According to transition-state theory on ωB97M-V//r2SCAN+rVV10, the reaction O-H* + Ru(cymene)(chd) → O-Ru(chd)(cymene·H)* (Ru(cymene)(chd) = (1,3-cyclohexadiene)(p-cymene)ruthenium) at a full inhibitor layer of (dimethylamino)trimethylsilane (bound by SiMe3(NMe2) + H* → SiC3H9* + C2H7N; 0.7 per nm²) on SiOCH, modeled as methylated amorphous SiO2 with 2.8 Si-CH3 and 1.4 OH per nm² (A = 1.45 nm², P = 10 Pa) (remark: not checked against measurements; an unconfirmed saddle; one patch of a glass that a learned potential made; the product can fall back, so it assumes a further step that takes 1 s; the slab may have a lower form; with estimated vibrations) has a log10 of the net rate per site in s⁻¹ at 150 °C, ignoring competing reactions of -24.2, a log10 of the net rate per site in s⁻¹ at 250 °C, ignoring competing reactions of -22.5 and a log10 of the net rate per site in s⁻¹ at 350 °C, ignoring competing reactions of -21.5.